Simulation summary

crystal	system	theory	remark	result
B1-phase GaN with Mg occupying 8.33% and Nb occupying 4.17% of cation sites	stress-free, one quasi-random Ga42Mg4Nb2N48 cell	r²SCAN+rVV10	not checked against measurements	unit-cell edge length a 4.235 Å
low quartz (silicon dioxide)	F on the O site complexed with a Si monovacancy, charge -1	DFT-r2SCAN	such values missed their lab check	initial-state O 1s BE shift vs. pristine bulk (one atom, 3.6 Å from defect center) -0.85 eV; initial-state O 1s core-level binding-energy shift relative to the perfect crystal (single atom 3.9 Å from the defect center, lower value of the 2 inequivalent sites at that distance) -1.98 eV; initial-state chemical shift of the oxygen 1s binding energy, referenced to the perfect lattice, for the atom with the higher value of 2 distinct kinds lying 3.9 Å from the centre of the defect -1.38 eV; initial-state O 1s BE shift vs. pristine bulk (one atom, 4.0 Å from defect center) -1.74 eV; initial-state O 1s BE shift vs. pristine bulk (one atom, 4.2 Å from defect center) -0.52 eV; initial-state O 1s BE shift vs. pristine bulk (one atom, 5.3 Å from defect center) -1.85 eV
oxygen as an interstitial impurity at the asymmetric 35.4° Σ27 boundary (1 -4 1)∥(-11 -4 5) of bcc tungsten	site ranked 12 of 88 from the most stable by a learned potential, 0.78 solute atoms per nm²	DFT-r2SCAN	-	nearest-neighbour O–W spacing (minimum) 2.06 Å; q_Bader(O solute) -1.28 e; O solute Voronoi volume 11.2 Å^3
Cu(111)-supported Cu3 cluster	unreacted with the surface	RPBE	the same calculation in r2SCAN+rVV10 missed its lab check	energy of the heaped or upright form less the flat-lying form 0.71 eV